DFT results

compound & symmetry & theory & remark & mean atomic volume [Å3/atom] \\
\hline
TaTi$_{2}$WMo$_{2}$ & P4/mmm, no. 123 & PBEsol & - & 15.7 \\
Rb2MnF5 & P4/mmm & HSE06 & not the ground state & 19.6 \\
V2RuIrRh8 & C2/m, monoclinic & optPBE-vdW & - & 14.0 \\
Bi$_{3}$Sb$_{2}$Se$_{2}$ & P$\bar{1}$, no. 2 & PET-MAD-S 1.6 (machine-learned potential) & - & 32.5 \\